C dangling bond on a top-layer C_Si antisite back-bonded to three C atoms near the polar-face SiO2/4H-SiC interface (model 4), 0.9 Å into the 4H-SiC from interface 1, the Si face, (0001), of 4H-SiC against SiO2, total charge 0, reaction: C• + H2O → C-OH + H; HISS (remark: one path at one site in one model; not checked against measurements); formation energy of the initial state from the neutral dangling bond and gas-phase H2O: 0.13 eV; transition-state energy relative to the isolated neutral dangling bond and gas-phase H2O: 2.75 eV; final-state energy relative to the isolated neutral dangling bond and gas-phase H2O: 1.67 eV
•Ge≡Ge3 defect near the GeO2/Ge(001) interface, 1.5 Å into the Ge from interface 2, total charge 0, reaction: Ge• + H2O → Ge-OH + H; r²SCAN+rVV10 (remark: one path at one site in one model; the released atom ends up bonded, not free; an end point may not be fully relaxed; not checked against measurements); formation energy of the initial state from the neutral dangling bond and gas-phase H2O: -0.29 eV